Crystal	Space group	System	Theory	Remark	Result
orthorhombic ZrMoO4	Cmmm, #65	-	PBEsol+DMFT	-	largest paramagnetic-state d-shell local moment at long times 1.774 Bohr magnetons; largest instantaneous d-shell moment m_inst 2.159 Bohr magnetons
La3CrAl3Ge2	P-62m	(10-10) surface, 18.6 Å film	PBEsol+DMFT	-	largest paramagnetic-state d-shell local moment at long times 3.637 Bohr magnetons; largest instantaneous d-shell moment m_inst 3.845 Bohr magnetons
cubic Mn2CoAl	F-43m, #216	Au(Al) defect, Au doping level: 12.5%	PBEsol+DMFT	-	largest paramagnetic-state d-shell local moment at long times 3.250 Bohr magnetons; largest instantaneous d-shell moment m_inst 3.483 Bohr magnetons
Cd4FeOSe4	I-4	(100) surface, 9.1 Å film	PBEsol+DMFT	-	largest paramagnetic-state d-shell local moment at long times 3.388 Bohr magnetons; largest instantaneous d-shell moment m_inst 3.449 Bohr magnetons
ZrNiCuZn	F-43m	-	PBEsol+DMFT	-	largest paramagnetic-state d-shell local moment at long times 0.108 Bohr magnetons; largest instantaneous d-shell moment m_inst 0.998 Bohr magnetons
L12 PtNi3	Pm-3m, #221	Mg(Pt) defect, on 1 of 8 sublattice sites	PBEsol+DMFT	-	largest paramagnetic-state d-shell local moment at long times 0.316 Bohr magnetons; largest instantaneous d-shell moment m_inst 1.052 Bohr magnetons
CaMnIn4Se8	R3m	As substituting for Se (next to 4 In), 1 in 16	PBEsol+DMFT	-	largest paramagnetic-state d-shell local moment at long times 4.397 Bohr magnetons; largest instantaneous d-shell moment m_inst 4.455 Bohr magnetons
orthorhombic CrCoP	Pnma, #62	-	PBEsol+DMFT	-	largest paramagnetic-state d-shell local moment at long times 1.275 Bohr magnetons; largest instantaneous d-shell moment m_inst 2.324 Bohr magnetons
cubic Ti4Co7Ge6	Im-3m, #229	-	PBEsol+DMFT	-	largest paramagnetic-state d-shell local moment at long times 0.170 Bohr magnetons; largest instantaneous d-shell moment m_inst 1.611 Bohr magnetons
monoclinic FeCo4Ni8	C2/m, #12	(001) face, 10.1 Å slab	PBEsol+DMFT	-	largest paramagnetic-state d-shell local moment at long times 2.160 Bohr magnetons; largest instantaneous d-shell moment m_inst 2.541 Bohr magnetons
Sc3Ni7B2	C2/m	-	PBEsol+DMFT	-	largest paramagnetic-state d-shell local moment at long times 0.091 Bohr magnetons; largest instantaneous d-shell moment m_inst 1.038 Bohr magnetons
Zr2IrCo	R-3m	neutral Ir vacancy, 32-atom cell	PBEsol+DMFT	-	largest paramagnetic-state d-shell local moment at long times 1.167 Bohr magnetons; largest instantaneous d-shell moment m_inst 1.671 Bohr magnetons
stannite Cu2HgSnTe4	-	Cr(Hg) defect, on 1 of 4 sublattice sites	PBEsol+DMFT	-	largest paramagnetic-state d-shell local moment at long times 4.629 Bohr magnetons; largest instantaneous d-shell moment m_inst 4.672 Bohr magnetons
TlCuMnSe2	I-4m2	-	PBEsol+DMFT	not the ground state	largest paramagnetic-state d-shell local moment at long times 4.695 Bohr magnetons; largest instantaneous d-shell moment m_inst 4.729 Bohr magnetons
tetragonal SrNiSn2Ge	I4mm, #107	V(Sr)× defect, supercell size: 25 atoms	PBEsol+DMFT	-	largest paramagnetic-state d-shell local moment at long times 0.031 Bohr magnetons; largest instantaneous d-shell moment m_inst 0.947 Bohr magnetons
α-Cu3V2O8	P-1, #2	-	PBEsol+DMFT	-	largest paramagnetic-state d-shell local moment at long times 0.838 Bohr magnetons; largest instantaneous d-shell moment m_inst 0.942 Bohr magnetons
rhombohedral CoPd3Ni3	R3m, #160	(11-20) face, 3.9 Å slab	PBEsol+DMFT	-	largest paramagnetic-state d-shell local moment at long times 1.654 Bohr magnetons; largest instantaneous d-shell moment m_inst 1.915 Bohr magnetons
WRu5Si4	P4/mmm	-	PBEsol+DMFT	-	largest paramagnetic-state d-shell local moment at long times 0.048 Bohr magnetons; largest instantaneous d-shell moment m_inst 1.445 Bohr magnetons
tetragonal MnRh4AuGa2	P4/mmm, #123	-	PBEsol+DMFT	-	largest paramagnetic-state d-shell local moment at long times 3.362 Bohr magnetons; largest instantaneous d-shell moment m_inst 3.581 Bohr magnetons
hexagonal KCrO2	P6_3/mmc, #194	(11-20) face, 6.1 Å slab	PBEsol+DMFT	not the ground state	largest paramagnetic-state d-shell local moment at long times 2.912 Bohr magnetons; largest instantaneous d-shell moment m_inst 3.052 Bohr magnetons
RbVSe2	Fddd	neutral V vacancy (site 2 of 2), 32-atom cell	PBEsol+DMFT	-	largest paramagnetic-state d-shell local moment at long times 1.049 Bohr magnetons; largest instantaneous d-shell moment m_inst 1.979 Bohr magnetons
cubic MgTiIrAl	F-43m, #216	(110) face, 4.4 Å slab	PBEsol+DMFT	-	largest paramagnetic-state d-shell local moment at long times 0.476 Bohr magnetons; largest instantaneous d-shell moment m_inst 1.671 Bohr magnetons
Mn7InN2	P4/mmm	neutral Mn vacancy (site 3 of 4), 40-atom cell	PBEsol+DMFT	-	largest paramagnetic-state d-shell local moment at long times 3.855 Bohr magnetons; largest instantaneous d-shell moment m_inst 3.952 Bohr magnetons
W2Mo5CrN8	P3m1	-	PBEsol+DMFT	-	largest paramagnetic-state d-shell local moment at long times 0.729 Bohr magnetons; largest instantaneous d-shell moment m_inst 2.032 Bohr magnetons
tetragonal RuAl8	I4/mmm, #139	-	PBEsol+DMFT	-	largest paramagnetic-state d-shell local moment at long times 0.044 Bohr magnetons; largest instantaneous d-shell moment m_inst 1.409 Bohr magnetons; quasiparticle mass renormalization 1.027
orthorhombic CaRhFeP2	F222, #22	-	PBEsol+DMFT	-	largest paramagnetic-state d-shell local moment at long times 0.458 Bohr magnetons; largest instantaneous d-shell moment m_inst 1.756 Bohr magnetons; quasiparticle mass renormalization 1.379
tetragonal WCo2Ni	I-4m2, #119	(100) face, 7.1 Å slab	PBEsol+DMFT	-	largest paramagnetic-state d-shell local moment at long times 1.356 Bohr magnetons; largest instantaneous d-shell moment m_inst 1.789 Bohr magnetons; quasiparticle mass renormalization 2.465
tetragonal VSiSb	P4/nmm, #129	-	PBEsol+DMFT	-	largest paramagnetic-state d-shell local moment at long times 0.126 Bohr magnetons; largest instantaneous d-shell moment m_inst 1.835 Bohr magnetons; quasiparticle mass renormalization 1.216
monoclinic Ta6CoC3S6	C2/m, #12	V(Ta)× defect (6-fold site), supercell size: 32 atoms	PBEsol+DMFT	-	largest paramagnetic-state d-shell local moment at long times 1.605 Bohr magnetons; largest instantaneous d-shell moment m_inst 1.837 Bohr magnetons
triclinic VS2N3Cl2	P-1, #2	-	PBEsol+DMFT	-	largest paramagnetic-state d-shell local moment at long times 0.026 Bohr magnetons; largest instantaneous d-shell moment m_inst 1.585 Bohr magnetons
monoclinic TiCo2Se3	P2_1/m, #11	two-dimensional crystal, number of layers: 2	PBEsol+DMFT	-	largest paramagnetic-state d-shell local moment at long times 1.216 Bohr magnetons; largest instantaneous d-shell moment m_inst 1.734 Bohr magnetons; quasiparticle mass renormalization 3.055
tetragonal Mn2Ga3	P4/m, #83	-	PBEsol+DMFT	-	largest paramagnetic-state d-shell local moment at long times 2.763 Bohr magnetons; largest instantaneous d-shell moment m_inst 3.115 Bohr magnetons